We ran DFT (r2SCAN) on the (001) surface of CrP in Pnma (ending in P over Cr) and found that its moment within spheres of topmost atoms (Cr) is 2.46 μB.
When the (001) surface of LaNiB3O7 in Cmme (ending in half a plane of B over 2 B and 5 O) is calculated with r2SCAN+U, the moment within spheres of topmost atoms (Ni) is 1.67 μB.
When a (010) slab of orthorhombic CaLaTi2O6 (calcium lanthanum titanium oxide) in Pmn21, #31 (top layer 2 O, then Ca) is calculated with DFT (r2SCAN), the moment within spheres of topmost atoms (Ti) is 0.23 μB.
We ran DFT (r2SCAN) on hexagonal Eu(ClO4)3(10-10) surface in P63/m, #176 (top layer half a layer of O, then half a layer of O and Cl) and found that its moment within spheres of topmost atoms (Eu) is 6.11 μB.
We ran DFT (r2SCAN) on the (001) surface of BaCrS2 in P4/nmm (ending in S over Ba) and found that its moment within spheres of topmost atoms (Cr) is 3.28 μB.
When orthorhombic intermetallic La3Mn4Sn4(011) surface in Immm, #71 (top layer La, then Mn, Sn, Sn and Mn) is calculated with DFT (r2SCAN), the moment within spheres of topmost atoms (Mn) is 4.15 μB.
We ran r2SCAN+U+rVV10 on the (10-10) surface of Cs3W2Cl9 in P63/mmc (ending in half a plane of CsCl over 2 Cl, CsW, Cl, 2 Cl, Cl, CsW, 2 Cl, CsCl and 2 Cl) and found that its moment within spheres of topmost atoms (W) is 1.78 μB.
We ran DFT (r2SCAN) on the (01-12) surface of PdCrO2 in R-3m (ending in O over PdCr) and found that its moment within spheres of topmost atoms (Cr) is 2.26 μB.
We ran DFT (r2SCAN) on the (0001) surface of hexagonal FeGe in P6/mmm (ending in half a plane of Ge over Fe3Ge) and found that its moment within spheres of topmost atoms (Fe) is 2.47 μB.
When a (010) slab of monoclinic Mn6N (manganese nitride) in C2/m, #12 (top layer half a layer of Mn2N, then 2 Mn) is calculated with DFT (r2SCAN), the moment within spheres of topmost atoms (Mn) is 3.40 μB.
We ran r2SCAN+rVV10 on a (011) slab of orthorhombic CsCuBr3 (cesium copper bromide) in C2221, #20 (top layer half a layer of Br, then CuBr) and found that its moment within spheres of topmost atoms (Cu) is 0.49 μB.
We ran r2SCAN+U+rVV10 on the (10-110) surface of CdCl2-type NiI2 in R-3m (ending in I over Ni) and found that its moment within spheres of topmost atoms (Ni) is 1.54 μB.
We ran r2SCAN+rVV10 on the (010) surface of UTe4Br5 in P-1 (ending in Br over Br, Br and Br) and found that its moment within spheres of topmost atoms (U) is 1.94 μB.
When a (001) slab of monoclinic V6O13 (vanadium oxide) in C2/m, #12 (top layer 2 O, then O) is calculated with DFT (r2SCAN), the moment within spheres of topmost atoms (V) is 0.41 μB.
When rhombohedral SrMn(CO3)2(10-14) surface in R-3, #148 (top layer O, then O and SrMnC2O2) is calculated with r2SCAN+U, the moment within spheres of topmost atoms (Mn) is 4.22 μB.
When Ruddlesden-Popper Sr2FeO4(110) surface (top layer half a layer of O, then Sr2FeO2) is calculated with DFT (r2SCAN), the moment within spheres of topmost atoms (Fe) is 2.86 μB.
When orthorhombic CoMoTeO6(013) surface in P21212, #18 (top layer half a layer of O, then half a layer of Te, O (out of CoO2), half a layer of O, Mo, O, O, half a layer of O, CoO (out of CoO2), half a layer of Te, CoO2, half a layer of O and Mo) is calculated with r2SCAN+U+rVV10, the moment within spheres of topmost atoms (Co) is 2.54 μB.
We ran DFT (r2SCAN) on tetragonal intermetallic FePt2Zn(001) surface in P4/mmm, #123 (top layer half a layer of Zn, then Pt) and found that its moment within spheres of topmost atoms (Fe) is 3.36 μB.
We ran r2SCAN+U on the (10-1) surface of Mn2VSbO6 in P21/c (ending in half a plane of O over half a plane of O and O) and found that its moment within spheres of topmost atoms (Mn) is 3.88 μB and its moment within spheres of topmost atoms (V) is 0.14 μB.
When a (100) slab of orthorhombic ZrCrP (zirconium chromium phosphide) in Pnma, #62 (top layer Zr, then Cr) is calculated with DFT (r2SCAN), the moment within spheres of topmost atoms (Cr) is 3.34 μB.
When tetragonal KNaEuNbO5(001) surface in P4/nmm, #129 (top layer half a layer of K, then O) is calculated with DFT (r2SCAN), the moment within spheres of topmost atoms (Eu) is 6.04 μB.
When the (201) surface of AgCu3F6 in C2/m (ending in 3 F over AgCu3) is calculated with DFT (r2SCAN), the moment within spheres of topmost atoms (Cu) is 0.55 μB.
We ran DFT (r2SCAN) on a (131) slab of orthorhombic Sc2CrC3 (scandium chromium carbide) in Pbam, #55 (top layer C, then CrC2) and found that its moment within spheres of topmost atoms (Cr) is 2.23 μB.
When hexagonal intermetallic Tb6FeBi2(10-10) surface in P-62m, #189 (top layer Tb, then Bi and Tb) is calculated with r2SCAN+rVV10 (remark: 4f moments left out), the moment within spheres of topmost atoms (Fe) is 2.61 μB.